{"formula": "orthorhombic AuRbS", "sg": "Cmcm, orthorhombic", "xc": "r²SCAN", "shear modulus (Hill average) [GPa]": 7.93, "Young's modulus (Hill average) [GPa]": 20.61, "Poisson's ratio (Hill average)": 0.300, "longitudinal speed of sound in a polycrystal [km/s]": 2.198, "transverse speed of sound in a polycrystal [km/s]": 1.174}